Computed values

Q: What does DFT-PBEsol give for Cu4Zn2Sn2Se7S (space group P1) (at 4.5 GPa)?
A: The softest optical mode frequency at q = 0 (negative if unstable) is 30.22 cm-1.

Q: What does BEEF-vdW give for AgInSn (space group P2/m)?
A: The density of electronic states g(E) within roughly 0.2 eV on either side of the Fermi level is 0.420 states/eV per atom.